Calculated properties

r2SCAN+rVV10//rev-vdW-DF2 predicts that *AlCl3 + *NiCl2 → *AlCl4 + *NiCl on Al-terminated NiAl(100) (remark: this method puts whole depositions too far uphill) has a reaction energy relative to isolated adsorbed species, without coadsorbate interactions of 0.36 eV.

rev-vdW-DF2 gives *Si2H6 + *Br → *SiH3SiH2 + *HBr over Si-terminated HfSi(210) (cell axes b < c < a) (remark: not checked against measurements; an adsorbate has partly split) a reaction energy relative to isolated adsorbed species, without coadsorbate interactions of 1.24 eV.

RPBE//rev-vdW-DF2 predicts that decomposition of adsorbed CH3CH(CH)NCHCNC(CH3)CH3 to adsorbed CH3C(CH3)NCCHN and adsorbed CH3CHCH on Co/Si-terminated CoSi2(110) (remark: not checked against measurements) has a reaction energy relative to isolated adsorbed species, without coadsorbate interactions of -0.58 eV.

rev-vdW-DF2 gives the reaction Ru(acac)2(CO)2* → Ru(acac)(CO)2* + acac* on Al-terminated RuAl(100) (acac: acetylacetonate) (remark: this method puts whole depositions too far uphill) a reaction energy relative to isolated adsorbed species, without coadsorbate interactions of -1.61 eV.